Computed values

Task: estimate the HSE06 on r2SCAN geometries result for an O atom (bonded to 2 In and 1 Ga; 3.69 Å from the defect) at interstitial H (charge -1; as a hydroxyl; nearest metals Zn at 2.4 Å, Zn at 2.6 Å, In at 2.8 Å, Zn at 3.2 Å and In at 3.3 Å) in underdense amorphous InGaZnO4 of density 5.53 g/cm³ (remark: such values missed their lab check; a learned potential made the glass; metals trap two of the electrons, and in HSE06 such forms are almost never as stable as charge +1).
Answer: C_Q (e²qQ/h) of ¹⁷O 5.85 MHz